Simulation summary

[GGA-PBEsol] MnSr3N3 (P6_3/m), AFM, alternating (0001) planes: net moment = 0.00 μB/atom
[GGA-PBEsol] rock-salt NiO, AFM, alternating (111) planes: net moment = 0.00 μB/atom
[mTASK] MnMgF6 (P312): net moment = 0.38 μB/atom
[N12] Pt7Mn (I4/mmm), +1% [110] uniaxial strain: net moment = 0.59 μB/atom
[GGA-PBEsol] Pd5Co2Sn (I4/mmm): net moment = 0.57 μB/atom
[SCAN+rVV10] MnHgCl6 (C2/m): net moment = 0.38 μB/atom
[GGA-PBEsol] NiMoO4 (Cmcm), spins up-down-up-down: net moment = 0.00 μB/atom
[LDA] YCo3Ni2 (P6/mmm), spins 120° order: net moment = 0.00 μB/atom
[r²SCAN] CoFeTaTi (F-43m): net moment = 0.45 μB/atom
[r²SCAN] Fe4CoBi4 (I4/m), on the lattice of Fe4CoSb4: net moment = 1.35 μB/atom
[LDA] CrCu2Se4 (C2): net moment = 0.00 μB/atom
[BEEF-vdW] Co2FeHf3 (P-3m1): net moment = 0.33 μB/atom
[LDA] cubic Laves phase Ir2U: net moment = 0.26 μB/atom
[r²SCAN] VTiO4 (Pmc2_1), at the lattice parameters of NbVO4: net moment = 0.17 μB/atom
[HSE06] Sc4CoCu3 (P4/mmm), -3.6% biaxial strain in the (001) plane, other dimensions held (remark: doubtful): net moment = 0.07 μB/atom
[GGA-PBEsol] CoCr3 (Pm-3n), -1.6% [001] uniaxial strain: net moment = 0.32 μB/atom
[GGA-PBEsol] CuPdCo4 (P-6), +0.8% [11-20] uniaxial strain: net moment = 1.19 μB/atom
[r²SCAN] Y2TiIrSi2 (P-4m2) (remark: doubtful): net moment = 0.24 μB/atom
[r²SCAN] Nb3Mn5Co3Zn (P3m1), +1.5% uniaxial strain along [0001] (remark: doubtful): net moment = 0.19 μB/atom
[WC] Ni5Pt (P-62m): net moment = 0.59 μB/atom
[r²SCAN] MnPb4 (Fmmm), +1% biaxial strain in the (001) plane (remark: not the ground state): net moment = 0.00 μB/atom
[GGA-PBEsol] AlCo3Fe2 (C2/m): net moment = 1.55 μB/atom
[r²SCAN] NbCo2Pt (P4/mmm), on the lattice of VCo2Pt: net moment = 0.23 μB/atom
[GGA-PBEsol] Mn8V3CrIr4 (Pm-3m), on the lattice of Ti8V3CrIr4 (remark: doubtful): net moment = 1.09 μB/atom
[GGA-PBEsol] Ni2Co5Si2Ge2 (P3m1), [11-20] axis strained by +2%, remaining dimensions unchanged: net moment = 0.09 μB/atom
[SCAN] cubic perovskite NiSmO3, initial structure: P4/mmm: net moment = 1.20 μB/atom
[GGA-PBEsol] Pd4MnSc5 (P4/mmm), ferromagnetic configuration: net moment = 0.09 μB/atom
[GGA-PBEsol] Cu2Ni3Co3 (Pmn2_1), [010]–[100] shear strain: +1.5%: net moment = 0.82 μB/atom
[GGA-PBEsol] SnGaFe6 (P-6m2): net moment = 1.60 μB/atom
[MS1] Fe2Co3Ge (P-3m1): net moment = 1.80 μB/atom
[r²SCAN] Cu2AgFe (I-4m2): net moment = 0.81 μB/atom
[GGA-PBEsol] Ti2WMoCo8 (P3m1), at 1.5 GPa: net moment = 0.39 μB/atom